Crystal  System  Method  Remark  Result
zincblende SiGe  Pd<sub>Si</sub> defect, ordered alloy, lowest-energy configuration for each charge state  hybrid DFT (HSE06)  not checked against measurements  change in formation energy at a hydrostatic volume change of -1.5% (charge +1, Fermi level at the valence band top) 11 meV; change in formation energy at a hydrostatic volume change of +1.5% (charge +1, Fermi level at the valence band top) -12 meV; change in formation energy at +2% biaxial strain in the (001) plane in the most favourable orientation (charge +1, Fermi level at the valence band top) 54 meV; change in formation energy at -1% strain under uniaxial stress along [110] in the most favourable orientation (charge +1, Fermi level at the valence band top) 43 meV; change in formation energy at +1% strain under uniaxial stress along [110] in the most favourable orientation (charge +1, Fermi level at the valence band top) -30 meV
Cl on S's site beside Cl on S's site in the same plane in free-standing monolayer 2H-WS2  -  dielectric-dependent range-separated hybrid r2SCAN  such values missed their lab check  transition level above valence band (+2/+1) 0.67 eV; transition level below conduction band (+2/+1) 2.26 eV; transition level relative to the vacuum level (+2/+1) -5.76 eV; transition level above valence band (+1/0) 1.66 eV; transition level below conduction band (+1/0) 1.27 eV; transition level relative to the vacuum level (+1/0) -4.77 eV
amorphous InGaZnO<sub>4</sub> with a low mass density of 5.24 g cm⁻³  O atom (bonded to 1 In, 1 Ga and 1 Zn; 3.27 Å from the defect) at an O vacancy (charge +2; the missing O was bonded to 2 Ga and 1 Zn; nearest metals Ga at 2.2 Å, Zn at 2.3 Å, Ga at 2.6 Å, Zn at 3.0 Å and Ga at 3.3 Å)  DFT (r2SCAN)  not checked against measurements; a learned potential made the glass; the structure isn't a minimum in HSE06; includes a lasting rearrangement of the glass; without the cell's charged background, about 0.2 eV higher per unit of positive charge; with the core hole its sign may differ  initial-state O 1s binding-energy shift (relative to its element's mean in the defect-free film) -0.66 eV; initial-state O 1s binding-energy shift (relative to the same atom without the defect) -0.61 eV
NH<sub>2</sub>/NH-terminated β-Si<sub>3</sub>N<sub>4</sub>(0001) (6.0 NH<sub>2</sub> nm⁻², 6.0 NH nm⁻²)  band of the scissor of NH2 bonded to Si (6 modes per cell) at the reacting site after the step N-MoF5* + N2H4 → N-MoF4(NHNH2)* + HF (earlier: MoF6 binds at N-H and loses F as HF; one surface proton had also moved), cell area 1.5 nm²  DFT-PBEsol  not checked against measurements; the product may have lower forms  infrared intensity (per cell, field normal to the surface) 120 km/mol